First-principles data

an unsupported (101) nanosheet comprising 8 cationic layers of m-Hf₀.₅Zr₀.₅O₂ (P21/c) (Hf and Zr on alternating planes, each surface covered with 2 H₂O per 41 Å² cell) was studied in r2SCAN+rVV10 (remark: this method missed its lab check), where its surface energy (mean of both faces, relative to the crystal and free H2O at 0 K) equals 0.46 J/m2 and its energy change from the bare film (per H2O taken up, negative if favorable) equals -1.992 eV.